Simulation summary

Q: What does LC-ωPBE-D3(BJ)/SMD//B3LYP-D4 with no outer waters give for the aqueous conversion of [Ce(C2O4)2(H2O)4]⁻ (dodecahedral, doublet, ligand bound by 4 carboxyl O) to [Ce(C2O4)2(H2O)3]⁻ (capped octahedral, doublet, ligand bound by 4 carboxyl O) (balanced by liquid water; ligand, in any protonation state: oxalate) (remark: not checked against measurements)?
A: The standard-state Gibbs free energy change (25 °C) is -3.9 kJ mol⁻¹.

Task: estimate the ωB97M-V/SMD//B3LYP-D4 with no outer waters result for the aqueous conversion of [CoF5(H2O)]²⁻ (octahedral, singlet) to [CoF5]²⁻ (trigonal bipyramidal, quintet) (balanced by liquid water) (remark: not checked against measurements; a species may have a lower form).
Answer: standard-state Gibbs free energy change (25 °C) -15.8 kJ mol⁻¹

Task: estimate the LC-ωPBE-D3(BJ)/SMD//B3LYP-D4 with no outer waters result for the aqueous conversion of [Sr(SO4)(H2O)7] (dodecahedral, singlet, ligand bound by 1 sulfuryl O) to [Sr(SO4)(H2O)5] (pentagonal bipyramidal, singlet, ligand bound by 2 sulfuryl O) (balanced by liquid water; ligand, in any protonation state: sulfate) (remark: not checked against measurements).
Answer: standard-state Gibbs free energy change (25 °C) -5.2 kJ mol⁻¹

Q: What does r²SCAN-D4/SMD//B3LYP-D4 with no outer waters give for the aqueous conversion of [In(C2H3O2)(H2O)5]²⁺ (octahedral, singlet, ligand bound by 1 carboxyl O) to [In(C2H3O2)(H2O)4]²⁺ (octahedral, singlet, ligand bound by 2 carboxyl O) (balanced by liquid water; ligand, in any protonation state: acetate) (remark: not checked against measurements)?
A: The standard-state Gibbs free energy change (25 °C) is 12.8 kJ mol⁻¹.

Q: What does PBE0-D3(BJ)/SMD//B3LYP-D4 with no outer waters give for the aqueous conversion of [Co(SO4)2(H2O)4]²⁻ (octahedral, quartet, ligand bound by 2 sulfuryl O) to [Co(SO4)2(H2O)3]²⁻ (octahedral, quartet, ligand bound by 3 sulfuryl O) (balanced by liquid water; ligand, in any protonation state: sulfate) (remark: not checked against measurements)?
A: The standard-state Gibbs free energy change (25 °C) is 4.0 kJ mol⁻¹.

Task: estimate the ωB97M-V/SMD//B3LYP-D4 with 12 explicit outer waters and a learned potential's vibrations result for the aqueous conversion of [BiF2(H2O)5]⁺ (pentagonal bipyramidal, singlet) to [BiF2(H2O)6]⁺ (square antiprismatic, singlet) (water gained or lost referenced to the liquid) (remark: not checked against measurements; unsure by about 10 kJ/mol).
Answer: standard-state Gibbs free energy change (25 °C) 4.0 kJ mol⁻¹

Task: estimate the LC-ωPBE-D3(BJ)/SMD//B3LYP-D4 with no outer waters result for the aqueous conversion of [Ge(H2O)4]²⁺ (distorted seesaw, singlet) to [Ge(H2O)5]²⁺ (square pyramidal, singlet) (water gained or lost referenced to the liquid) (remark: not checked against measurements).
Answer: standard-state Gibbs free energy change (25 °C) 15.4 kJ mol⁻¹

Q: What does ωB97M-V/SMD//B3LYP-D4 with 12 explicit outer waters and a learned potential's vibrations give for the aqueous conversion of [AsO2(HO2)2]⁻ (tetrahedral, singlet, ligand bound by 2 O, protonated at O ×2) to [As(HO2)2(OH)4]⁻ (octahedral, singlet, ligand bound by 2 O, protonated at O ×2) (balanced by liquid water; ligand, in any protonation state: peroxide) (remark: not checked against measurements; unsure by about 10 kJ/mol)?
A: The standard-state Gibbs free energy change (25 °C) is 10.0 kJ mol⁻¹.

Task: estimate the ωB97M-V/SMD//B3LYP-D4 with 12 explicit outer waters and a learned potential's vibrations result for the aqueous conversion of [MnF2(OH)(H2O)3]⁻ (octahedral, sextet) to [MnF2(OH)(H2O)]⁻ (tetrahedral, sextet) (water gained or lost referenced to the liquid) (remark: not checked against measurements; unsure by about 10 kJ/mol).
Answer: standard-state Gibbs free energy change (25 °C) 8.0 kJ mol⁻¹

Task: estimate the r²SCAN-D4/SMD//B3LYP-D4 with no outer waters result for the aqueous conversion of [Fe(C6H6O7)(H2O)4]⁺ (octahedral, sextet, ligand bound by 1 alcohol O and 1 carboxyl O, protonated at carboxyl O ×2) to [Fe(C6H6O7)(H2O)3]⁺ (octahedral, sextet, ligand bound by 1 alcohol O and 2 carboxyl O, protonated at carboxyl O ×2) (balanced by liquid water; ligand, in any protonation state: citrate) (remark: not checked against measurements).
Answer: standard-state Gibbs free energy change (25 °C) 2.8 kJ mol⁻¹

Q: What does PBE0-D3(BJ)/SMD//B3LYP-D4 with no outer waters give for the aqueous conversion of [FeCl3(H2O)3] (distorted octahedral, sextet) to [FeCl3(H2O)] (tetrahedral, sextet) (water gained or lost referenced to the liquid) (remark: not checked against measurements)?
A: The standard-state Gibbs free energy change (25 °C) is 1.0 kJ mol⁻¹.

Q: What does PBE0-D3(BJ)/SMD//B3LYP-D4 with no outer waters give for the aqueous conversion of [Ta(C4H3O6)(OH)3]⁻ (distorted octahedral, singlet, ligand bound by 1 alcohol O and 2 carboxyl O, protonated at alcohol O) to [Ta(C4H4O6)(OH)4]⁻ (octahedral, singlet, ligand bound by 1 alcohol O and 1 carboxyl O, protonated at alcohol O and carboxyl O) (balanced by liquid water; ligand, in any protonation state: L-tartrate) (remark: not checked against measurements)?
A: The standard-state Gibbs free energy change (25 °C) is 18.9 kJ mol⁻¹.

Q: What does LC-ωPBE-D3(BJ)/SMD//B3LYP-D4 with no outer waters give for the aqueous conversion of [Ru(C2H6O2)(H2O)4]³⁺ (octahedral, doublet, ligand bound by 2 alcohol OH, protonated at coordinated alcohol O ×2) to [Ru(C2H6O2)(H2O)5]³⁺ (octahedral, doublet, ligand bound by 1 alcohol OH, protonated at alcohol O and coordinated alcohol O) (balanced by liquid water; ligand, in any protonation state: ethylene glycol) (remark: not checked against measurements)?
A: The standard-state Gibbs free energy change (25 °C) is 2.4 kJ mol⁻¹.

Q: What does r²SCAN-D4/SMD//B3LYP-D4 with no outer waters give for the aqueous conversion of [Hg(NH2OH)(H2O)5]²⁺ (distorted octahedral, singlet, ligand bound by 1 amine N, protonated at O on N) to [Hg(NH2OH)(H2O)4]²⁺ (trigonal bipyramidal, singlet, ligand bound by 1 amine N, protonated at O on N) (balanced by liquid water; ligand, in any protonation state: hydroxylamine) (remark: not checked against measurements)?
A: The standard-state Gibbs free energy change (25 °C) is 10.5 kJ mol⁻¹.

Q: What does LC-ωPBE-D3(BJ)/SMD//B3LYP-D4 with no outer waters give for the aqueous conversion of [Al(H3SiO4)2(H2O)4]⁺ (octahedral, singlet, ligand bound by 2 O, protonated at O ×6) to [Al(H3SiO4)2(H2O)3]⁺ (trigonal bipyramidal, singlet, ligand bound by 2 O, protonated at O ×6) (balanced by liquid water; ligand, in any protonation state: silicate) (remark: not checked against measurements)?
A: The standard-state Gibbs free energy change (25 °C) is 4.5 kJ mol⁻¹.

Q: What does r²SCAN-D4/SMD//B3LYP-D4 with no outer waters give for the aqueous conversion of [AlF5(H2O)]²⁻ (octahedral, singlet) to [AlF5]²⁻ (trigonal bipyramidal, singlet) (water gained or lost referenced to the liquid) (remark: not checked against measurements)?
A: The standard-state Gibbs free energy change (25 °C) is -14.9 kJ mol⁻¹.

Q: What does r²SCAN-D4/SMD//B3LYP-D4 with no outer waters give for the aqueous conversion of [Sb(C3H2O4)(OH)(H2O)] (seesaw, singlet, ligand bound by 2 carboxyl O) to [Sb(C3H2O4)(OH)] (trigonal pyramidal, singlet, ligand bound by 2 carboxyl O) (balanced by liquid water; ligand, in any protonation state: malonate) (remark: not checked against measurements)?
A: The standard-state Gibbs free energy change (25 °C) is 5.2 kJ mol⁻¹.

Task: estimate the PBE0-D3(BJ)/SMD//B3LYP-D4 with no outer waters result for the aqueous conversion of [Ta(H3SiO4)2(OH)3(H2O)] (distorted octahedral, singlet, ligand bound by 2 O, protonated at O ×6) to [TaO(H3SiO4)2(OH)(H2O)2] (octahedral, singlet, ligand bound by 2 O, protonated at O ×6) (balanced by liquid water; ligand, in any protonation state: silicate) (remark: not checked against measurements).
Answer: standard-state Gibbs free energy change (25 °C) 12.0 kJ mol⁻¹

Q: What does r²SCAN-D4/SMD//B3LYP-D4 with no outer waters give for the aqueous conversion of [Pb(CH2N5)(H2O)4]⁺ (roughly square pyramidal, singlet, ligand bound by 1 ring N) to [Pb(CH3N5)(OH)(H2O)]⁺ (trigonal pyramidal, singlet, ligand bound by 1 ring N, protonated at ring N) (balanced by liquid water; ligand, in any protonation state: 5-aminotetrazolate) (remark: not checked against measurements)?
A: The standard-state Gibbs free energy change (25 °C) is 6.8 kJ mol⁻¹.

Task: estimate the r²SCAN-D4/SMD//B3LYP-D4 with no outer waters result for the aqueous conversion of [In(C6H4O2)2(H2O)2]⁻ (octahedral, singlet, ligand bound by 4 phenolic O) to [In(C6H4O2)(C6H5O2)(OH)(H2O)2]⁻ (octahedral, singlet, ligand bound by 3 phenolic O, protonated at phenolic O) (balanced by liquid water; ligand, in any protonation state: catecholate) (remark: not checked against measurements).
Answer: standard-state Gibbs free energy change (25 °C) 22.2 kJ mol⁻¹

Q: What does LC-ωPBE-D3(BJ)/SMD//B3LYP-D4 with no outer waters give for the aqueous conversion of [VO(OH)2(H2O)2] (trigonal bipyramidal, doublet) to [V(OH)4] (tetrahedral, doublet) (water gained or lost referenced to the liquid) (remark: not checked against measurements)?
A: The standard-state Gibbs free energy change (25 °C) is 18.0 kJ mol⁻¹.

Q: What does r²SCAN-D4/SMD//B3LYP-D4 with no outer waters give for the aqueous conversion of [Fe(NH2OH)3(H2O)3]³⁺ (octahedral, sextet, ligand bound by 3 O on N, protonated at amine N ×3) to [Fe(NH2OH)3(H2O)3]³⁺ (octahedral, doublet, ligand bound by 3 O on N, protonated at amine N ×3) (ligand, in any protonation state: hydroxylamine) (remark: not checked against measurements)?
A: The standard-state Gibbs free energy change (25 °C) is 58.9 kJ mol⁻¹.

Task: estimate the ωB97M-V/SMD//B3LYP-D4 with 12 explicit outer waters and a learned potential's vibrations result for the aqueous conversion of [TiO(C3H4O4)(H2O)4]²⁺ (octahedral, singlet, ligand bound by 1 carboxyl O, protonated at carboxyl O ×2) to [TiO(C3H4O4)(H2O)5]²⁺ (pentagonal bipyramidal, singlet, ligand bound by 1 carboxyl O, protonated at carboxyl O ×2) (balanced by liquid water; ligand, in any protonation state: malonate) (remark: not checked against measurements; unsure by about 10 kJ/mol).
Answer: standard-state Gibbs free energy change (25 °C) 30.0 kJ mol⁻¹

Task: estimate the ωB97M-V/SMD//B3LYP-D4 with 12 explicit outer waters and a learned potential's vibrations result for the aqueous conversion of [CoCl2(H2O)4] (octahedral, quartet) to [CoCl2(H2O)3] (trigonal bipyramidal, quartet) (water gained or lost referenced to the liquid) (remark: not checked against measurements; unsure by about 10 kJ/mol).
Answer: standard-state Gibbs free energy change (25 °C) 15.0 kJ mol⁻¹

Task: estimate the ωB97M-V/SMD//B3LYP-D4 with 12 explicit outer waters and a learned potential's vibrations result for the aqueous conversion of [WO2(OH)(H2O)3]⁺ (octahedral, singlet) to [WO(OH)3(H2O)2]⁺ (octahedral, singlet) (water gained or lost referenced to the liquid) (remark: not checked against measurements; unsure by about 10 kJ/mol).
Answer: standard-state Gibbs free energy change (25 °C) 3.0 kJ mol⁻¹

Q: What does PBE0-D3(BJ)/SMD//B3LYP-D4 with no outer waters give for the aqueous conversion of [Zr(HPO4)(OH)3(H2O)2]⁻ (distorted octahedral, singlet, ligand bound by 1 phosphoryl O, protonated at phosphoryl O) to [Zr(H2PO4)(OH)4(H2O)]⁻ (octahedral, singlet, ligand bound by 1 phosphoryl O, protonated at phosphoryl O ×2) (balanced by liquid water; ligand, in any protonation state: phosphate) (remark: not checked against measurements)?
A: The standard-state Gibbs free energy change (25 °C) is 10.6 kJ mol⁻¹.

Q: What does ωB97M-V/SMD//B3LYP-D4 with no outer waters give for the aqueous conversion of [Zn(H2NSO3)(H2O)5]⁺ (octahedral, singlet, ligand bound by 1 amide N) to [Zn(H2NSO3)(H2O)4]⁺ (trigonal bipyramidal, singlet, ligand bound by 1 amide N) (balanced by liquid water; ligand, in any protonation state: sulfamate) (remark: not checked against measurements)?
A: The standard-state Gibbs free energy change (25 °C) is 13.9 kJ mol⁻¹.

Task: estimate the ωB97M-V/SMD//B3LYP-D4 with no outer waters result for the aqueous conversion of [Cu(C7H6N2)(H2O)2]⁺ (distorted T-shaped, singlet, ligand bound by 1 ring N, protonated at ring N) to [Cu(C7H6N2)(H2O)3]⁺ (tetrahedral, singlet, ligand bound by 1 ring N, protonated at ring N) (balanced by liquid water; ligand, in any protonation state: benzimidazole) (remark: not checked against measurements).
Answer: standard-state Gibbs free energy change (25 °C) 14.6 kJ mol⁻¹

Q: What does LC-ωPBE-D3(BJ)/SMD//B3LYP-D4 with no outer waters give for the aqueous conversion of [YCl(H2O)7]²⁺ (dodecahedral, singlet) to [YCl(H2O)6]²⁺ (capped octahedral, singlet) (water gained or lost referenced to the liquid) (remark: not checked against measurements)?
A: The standard-state Gibbs free energy change (25 °C) is 4.4 kJ mol⁻¹.

Task: estimate the PBE0-D3(BJ)/SMD//B3LYP-D4 with no outer waters result for the aqueous conversion of [Ru(C6H4O2)(H2O)4]⁺ (octahedral, doublet, ligand bound by 2 phenolic O) to [Ru(C6H5O2)(OH)(H2O)4]⁺ (octahedral, doublet, ligand bound by 1 phenolic O, protonated at phenolic O) (balanced by liquid water; ligand, in any protonation state: catecholate) (remark: not checked against measurements).
Answer: standard-state Gibbs free energy change (25 °C) 34.7 kJ mol⁻¹

Q: What does LC-ωPBE-D3(BJ)/SMD//B3LYP-D4 with no outer waters give for the aqueous conversion of [Mn(NH3)2(H2O)4]²⁺ (octahedral, sextet) to [Mn(NH3)2(H2O)3]²⁺ (trigonal bipyramidal, sextet) (water gained or lost referenced to the liquid) (remark: not checked against measurements)?
A: The standard-state Gibbs free energy change (25 °C) is 9.4 kJ mol⁻¹.

Q: What does PBE0-D3(BJ)/SMD//B3LYP-D4 with no outer waters give for the aqueous conversion of [ZnF2(OH)(H2O)]⁻ (tetrahedral, singlet) to [ZnF2(OH)]⁻ (trigonal planar, singlet) (balanced by liquid water) (remark: not checked against measurements)?
A: The standard-state Gibbs free energy change (25 °C) is 13.6 kJ mol⁻¹.